Calculated properties

Σ9(221)[1-10] STGB in CsCl-type RuAl with Cu substituted for Ru, 1.25 solutes per nm² of boundary | r²SCAN (remark: not checked against measurements) | segregation energy from the same sort of site in bulk RuAl (negative if bound) at the most stable site: -0.18 eV